DFT results

[r²SCAN+D3(BJ)] In2GaSe3 (P1, No. 1): ΔE_f = -0.66 eV atom⁻¹
[PBE+D3(BJ)] Mg3H4O5 (P-3m1, No. 164), neutral H vacancy (site 2 of 2), 48-site supercell: average outward movement of the atoms coordinating the defect site = -0.196 Å, largest host-atom relaxation distance = 0.428 Å
[DFT (PBE)] TaW, film, in (010) orientation,, ~9 Å thick ({110} of the parent cubic lattice), outermost Ta replaced by Nb: mean NN distance = 2.740 Å, thickness between the outermost atoms = 6.995 Å, distance from a substituent to the closest unsubstituted atom of the slab = 2.795 Å
[PBE+D3] InAlO3 (R32, No. 155) (remark: doubtful: it includes the strain energy of another functional's geometry): ΔE_f = -2.23 eV atom⁻¹
[DFT (PBEsol)] Al2B3P5 (Cm), (010) surface, 5.1 Å film: mean NN distance = 2.012 Å, separation of the film's two opposite outermost atomic planes = 4.371 Å, smallest interatomic separation = 1.898 Å
[DFT (PBE)] (001) C49 zirconium disilicide surface, t_film = 9.2 Å: surface energy per unit area = 1.51 J/m²
[r²SCAN+D3(BJ)] alpha-tin monoxide (P4/nmm, No. 129), substitutional Sb on the Sn site, on 1 of 16 sublattice sites: cell length a = 3.789 Å, c lattice constant = 4.683 Å, mean dopant–neighbour distance over the 4 closest atoms = 2.103 Å, change in average atomic volume = -2.263 %
[rVV10] SnPt2S6 (P-31m, No. 162), 2D sheet, 1L: E_vac − E_CBM = 4.51 eV
[DFT (PBE)] CdZn3Se3Te (Pmm2, No. 25): atomic volume = 26.5 Å³/atom
[DFT-LDA] (100) Ge2SiC surface (Pmn2_1, No. 31), t_film = 7.7 Å (remark: doubtful: it includes the strain energy of another functional's geometry): surface energy per unit area = 1.59 J/m²
[r²SCAN+D3(BJ)] Pt3S2Se4 (P3m1, No. 156), neutral S vacancy (site 1 of 2), 36-site supercell: average outward movement of the atoms coordinating the defect site = 0.089 Å, largest host-atom relaxation distance = 0.208 Å
[DFT (PBEsol)] Ga4P2AsSb (R3m, No. 160), substitutional Sn on the Sb site, on 1 of 4 sublattice sites (remark: doubtful: the moment doesn't fit the electron count, so bands are partly filled on this k-mesh): net spin magnetic moment per cell = 0.628 μB, highest spin moment of any atom = 0.155 μB
[r2SCAN meta-GGA] TiRuNiAl (P4mm), (110) surface, 6.4 Å film: vacuum work function = 4.64 eV
[PET-OMAD-S (machine-learned potential)] Hf3ZrGa2 (Fmm2): atomic volume = 19.3 Å³/atom
[DFT (PBE)] (110) NbFeZn2 surface (P4/mmm, No. 123), t_film = 5.8 Å: vacuum work function = 4.20 eV
[r2SCAN meta-GGA] Ba3SrCa2Mo2O12 (P-4m2, No. 115) (remark: doubtful: the result may have an error that comes from the set-up or the analysis): effective mass of electrons = 0.90 mₑ
[DFT-LDA] WMoS4 (P-3m1, No. 164), substitutional Br on the S site (site 3 of 4), on 1 of 32 sublattice sites (remark: doubtful: it includes the strain energy of another functional's geometry): ΔE_sub = 1.76 eV
[PET-OMat-S (machine-learned potential)] (11-20) Cd2Zn3S4Te surface (R3m, No. 160), t_film = 4.1 Å: surface energy per unit area = 0.15 J/m²
[DFT (PBE)] AgCuO (Cmme, No. 67), neutral Ag-on-Cu antisite defect, 24-site supercell: theoretical largest E_g near the Fermi energy = 0.229 eV, theoretical E_gap (HOMO-LUMO) = 0.229 eV
[r2SCAN meta-GGA] Mg2ZnO3 (P21/m), (100) surface, 10.2 Å film: vacuum work function = 5.22 eV
[SCAN] ScNbCS (R3m), B substituting for C, 25% B: density of states within about 0.4 eV of the Fermi energy = 0.365 states/eV per atom
[DFT (PBEsol)] tiemannite (mercury selenide), (110) face, t_film = 10.9 Å: theoretical E_g^dir = 0.291 eV; vs measured: bulk HgSe (F-43m): band gap 0.0 eV (zero-gap material)
[DFT (PBE)] Na3Cl2I (P-3m1, No. 164): hole effective mass m_h* harmonically averaged over directions = 0.784 mₑ, G_H = 11.57 GPa, VRH-averaged elastic modulus E = 29.15 GPa, elastic stiffness c11 = 35.45 GPa, elastic stiffness c12 = 12.81 GPa
[PBE+D3(BJ)] BiSbSeTe2 (R3m, No. 160), 2D sheet, 1L: mean NN distance = 2.976 Å, thickness between the outermost atoms = 7.379 Å, cell length a = 4.213 Å